Calculated properties

MoSi2 as a non-crystalline solid (liquid-quenched) was studied in DFT-PBEsol (remark: a learned potential made the glass), where its Mo–Mo distance of closest approach equals 2.72 angstrom, its minimum Mo–Si nearest-neighbour separation equals 2.34 angstrom and its Si–Si distance of closest approach equals 2.25 angstrom.
Within DFT-PBEsol, Mo randomly substituted for Ta in tantalum heminitride (P-3m1) (concentration 5% on the tantalum sublattice, 3.0 per 100 sites overall) is found to have a closest Mo···Mo contact of 2.90 angstrom, a d_min(Mo–N) of 2.14 angstrom, a d_min(Mo–Ta) of 2.89 angstrom, a closest N···N contact of 2.98 angstrom, a d_min(N–Ta) of 2.11 angstrom and a closest Ta···Ta contact of 2.90 angstrom.